Computed values

Crystal, Space group, Case, Functional, Remark, Result
TaSi2 (tantalum disilicide), P6_222, La dopant on a Si site (La_{Si}), r²SCAN, not checked against measurements, solution energy of La relative to bulk La and bulk Si 5.26 eV
HfB2 (hafnium diboride), P6/mmm, "Zr dopant on a Hf site (Zr_{Hf}), chemical potentials bounded by the elemental phases or spontaneous vacancy formation, competing compounds not considered", r²SCAN, not checked against measurements; may not be converged with the cell's size, "defect formation energy of dissolved Zr, Hf-rich chemical potentials, bulk Zr reference 0.03 eV; defect formation energy of dissolved Zr, B-rich chemical potentials, bulk Zr reference -3.18 eV"
WC, P-6m2, "Fe on W's site, rich limits set by the pure elements or spontaneous vacancies, ignoring other compounds", r²SCAN, not checked against measurements, "defect formation energy of dissolved Fe, W-rich chemical potentials, bulk Fe reference 2.53 eV; defect formation energy of dissolved Fe, C-rich chemical potentials, bulk Fe reference 2.07 eV"
Ni2Si (dinickel silicide), Pnma, "Hf dopant on a Ni site (Hf_{Ni}), most stable of the symmetry-inequivalent sites", RPBE on r²SCAN geometries, not checked against measurements, solution energy of Hf relative to bulk Hf and bulk Ni 0.71 eV
lanthanum interstitial in amorphous Si4O5N2, -, "charge state +3, EF at midgap, averaged over the lowest-energy site of each cell", r²SCAN, not checked against measurements; a learned potential made the glass, E_sol vs. bulk La 0.04 eV; solution energy relative to a free lanthanum atom -3.89 eV
NiSi, Pnma, "K on Ni's site, rich limits set by the pure elements or spontaneous vacancies, ignoring other compounds", RPBE on r²SCAN geometries, not checked against measurements, "defect formation energy of dissolved K, Ni-rich chemical potentials, bulk K reference 7.03 eV; defect formation energy of dissolved K, Si-rich chemical potentials, bulk K reference 6.11 eV"
an extra Ir atom in amorphous Na2Si2O5, -, "charge +3, Fermi level at mid-gap, mean over cells' lowest sites", r²SCAN+rVV10 on r²SCAN geometries, not checked against measurements; a learned potential made the glass, E_sol vs. bulk Ir 4.93 eV; solution energy relative to a free iridium atom -2.64 eV
tantalum interstitial in amorphous Si3N4, -, "charge state +2, EF at midgap, averaged over the lowest-energy site of each cell", r²SCAN+rVV10 on r²SCAN geometries, not checked against measurements; a learned potential made the glass; the guest binds to a flaw of the glass in some cells, E_sol vs. bulk Ta 1.95 eV; solution energy relative to a free tantalum atom -6.35 eV
MoC (molybdenum monocarbide), P-6m2, "bound F–vacancy pair, with the vacancy on the C site,, F neighboring 6 Mo and 8 C, vacancy creation included, reference states: F2(g) for added F, elemental carbon for removed C", RPBE on rescaled r²SCAN geometries, not checked against measurements, solution energy without ZPE correction 0.07 eV; ΔE_sol (with r2SCAN ZPE correction) 0.11 eV
TaN (tantalum nitride), P-62m, "Pt dopant on a N site (Pt_{N}), chemical potentials bounded by the elemental phases or spontaneous vacancy formation, competing compounds not considered", RPBE on r²SCAN geometries, not checked against measurements; may not be converged with the cell's size, "defect formation energy of dissolved Pt, Ta-rich chemical potentials, bulk Pt reference 4.86 eV; defect formation energy of dissolved Pt, N-rich chemical potentials, bulk Pt reference 6.83 eV"
Ni3Si (trinickel silicide), Pm-3m, Ru dopant on a Ni site (Ru_{Ni}), optB86b-vdW on r²SCAN geometries, not checked against measurements, solution energy of Ru relative to bulk Ru and bulk Ni 0.91 eV
Nb2N (diniobium nitride), P-31m, "In dopant on a N site (In_{N}), lowest-energy inequivalent site, rich limits bounded by the elemental phases or spontaneous vacancy formation, competing compounds not considered", r²SCAN, not checked against measurements, "defect formation energy of dissolved In, Nb-rich chemical potentials, bulk In reference 6.17 eV; defect formation energy of dissolved In, N-rich chemical potentials, bulk In reference 9.32 eV"
W2C (ditungsten carbide), P-31m, Zr dopant on a W site (Zr_{W}), r²SCAN, not checked against measurements, solution energy of Zr relative to bulk Zr and bulk W -1.37 eV
TiAl3, I4/mmm, "Be on Al's site, the lowest of the inequivalent sites, rich limits set by the pure elements or spontaneous vacancies, ignoring other compounds", r²SCAN, not checked against measurements, "defect formation energy of dissolved Be, Ti-rich chemical potentials, bulk Be reference 0.42 eV; defect formation energy of dissolved Be, Al-rich chemical potentials, bulk Be reference 1.00 eV"
NbC (niobium carbide), Fm-3m, Ta dopant on a Nb site (Ta_{Nb}), r²SCAN, not checked against measurements, solution energy of Ta relative to bulk Ta and bulk Nb -0.13 eV
an extra Ca atom in amorphous Zn2SiO4, -, "charge 0, mean over cells' lowest sites", r²SCAN, not checked against measurements; a learned potential made the glass; charge or spin leaves the guest in some cells; the glass settled further in some cells, E_sol vs. bulk Ca -3.05 eV; solution energy relative to a free calcium atom -5.16 eV
amorphous CaMgSi2O6, -, "one triplet O2 molecule, at one cell's lowest site, centred 2.24 Å from the nearest atom of the undisturbed glass, closest contact O to O 2.48 Å", r²SCAN+rVV10, not checked against measurements; a learned potential made the glass; the search can miss sites where the gas takes an electron or reacts, "E_sol (vs. free gas, < 0 if bound) 0.23 eV; solution-energy zero-point correction ΔE_ZPE 0.05 eV"
Ti, P63/mmc, Rh on Ti's site, RPBE on r²SCAN geometries, not checked against measurements, Rh defect formation energy (reference: elemental bulk Rh) -0.88 eV
potassium interstitial in amorphous Ru50Ti50, -, "inserted into the largest voids, then relaxed, average over sites", PBEsol on r²SCAN geometries, not checked against measurements; a learned potential made the glass; the glass settled further at some sites, E_sol vs. bulk K 4.10 eV; solution energy at the easiest hop's saddle against bulk K 5.14 eV
TiSi (titanium monosilicide), Pnma, "Zr dopant on a Ti site (Zr_{Ti}), chemical potentials bounded by the elemental phases or spontaneous vacancy formation, competing compounds not considered", optB86b-vdW on r²SCAN geometries, not checked against measurements, "defect formation energy of dissolved Zr, Ti-rich chemical potentials, bulk Zr reference -0.05 eV; defect formation energy of dissolved Zr, Si-rich chemical potentials, bulk Zr reference -1.59 eV"
silver interstitial in amorphous W50Si20N30, -, "inserted into the largest voids, then relaxed, average over sites", PBEsol on r²SCAN geometries, not checked against measurements; a learned potential made the glass; the glass settled further at some sites, E_sol vs. bulk Ag 1.35 eV
TaB2 (tantalum diboride), P6/mmm, Be dopant on a B site (Be_{B}), r²SCAN, not checked against measurements; the ideal crystal is unstable in this method, solution energy of Be relative to bulk Be and bulk B -0.32 eV
CoSi (cobalt monosilicide), P2_13, "bound Br–vacancy pair, with the vacancy on the Si site,, Br neighboring 7 Co and 6 Si, vacancy creation included, reference states: Br2(g) for added Br, elemental silicon for removed Si", r²SCAN+rVV10 on rescaled r²SCAN geometries, not checked against measurements, solution energy without ZPE correction 5.49 eV; ΔE_sol (with r2SCAN ZPE correction) 5.52 eV
Ti5Si3 (pentatitanium trisilicide), P6_3/mcm, "B interstitial (B_{i}), lowest-energy site, B coordinated by 6 Ti, relative to α-rhombohedral B", PBEsol on rescaled r²SCAN geometries, not checked against measurements, solution energy without ZPE correction -1.12 eV
RhSi, Pnma, "Sb on Rh's site, rich limits set by the pure elements or spontaneous vacancies, ignoring other compounds", optB86b-vdW on r²SCAN geometries, not checked against measurements, "defect formation energy of dissolved Sb, Rh-rich chemical potentials, bulk Sb reference 3.90 eV; defect formation energy of dissolved Sb, Si-rich chemical potentials, bulk Sb reference 2.33 eV"
ZrB2 (zirconium diboride), P6/mmm, "Y dopant on a Zr site (Y_{Zr}), chemical potentials bounded by the elemental phases or spontaneous vacancy formation, competing compounds not considered", RPBE on r²SCAN geometries, not checked against measurements; may not be converged with the cell's size, "defect formation energy of dissolved Y, Zr-rich chemical potentials, bulk Y reference 1.22 eV; defect formation energy of dissolved Y, B-rich chemical potentials, bulk Y reference -1.77 eV"
WSi2 (tungsten disilicide), I4/mmm, "N interstitial (N_{i}), ground-state configuration, N adjacent to 2 Si and 2 W, N2 gas as the N reservoir", r²SCAN+rVV10 on rescaled r²SCAN geometries, not checked against measurements, solution energy without ZPE correction 3.12 eV; ΔE_sol (with r2SCAN ZPE correction) 3.16 eV
WO3 (amorphous), -, "one N2 molecule, lowest-energy solute site in one amorphous cell, centred 2.48 Å from the nearest atom of the solute-free host, minimum solute–host separation r(N–W) = 2.66 Å", PBE0-D3(BJ) on r²SCAN+rVV10 geometries, "not checked against measurements; a learned potential made the glass; bonds of the glass change; its cells are open ones, with large voids; counted from a lower form of the glass", "E_sol (vs. free gas, < 0 if bound) -0.18 eV"
Mo3Si (trimolybdenum silicide), Pm-3n, Cr dopant on a Mo site (Cr_{Mo}), PBEsol on r²SCAN geometries, not checked against measurements, solution energy of Cr relative to bulk Cr and bulk Mo 0.24 eV
W2N, I41/amd, interstitial Mn, optB86b-vdW on r²SCAN geometries, not checked against measurements; the host's order may not be its lowest, Mn defect formation energy (reference: elemental bulk Mn) 4.44 eV
Re (rhenium), P6_3/mmc, substitutional Ge dopant (Ge_{Re}), PBEsol on r²SCAN geometries, not checked against measurements, Ge defect formation energy (reference: elemental bulk Ge) 0.52 eV
yttrium interstitial in amorphous Ta50N32O18, -, "inserted into the largest voids, then relaxed, average over sites", r²SCAN, not checked against measurements; a learned potential made the glass, E_sol vs. bulk Y -2.45 eV